First-principles data

In substituting for Cd in MgCdS2 (space group R-3m) (1 in 7) was studied in SevenNet-0 (machine-learned potential), where its substitution energy E_sub equals 0.30 eV.